DFT results

| Formula | Symmetry | Functional | Remark | Energy of mixing from SnS2 and SnSe2 in the R-3m structure [meV/atom] |
|---|---|---|---|---|
| Sn$_3$Se$_2$S$_4$ | Cm | DFT-LDA | doubtful: it includes the strain energy of another functional's geometry | 6.850 |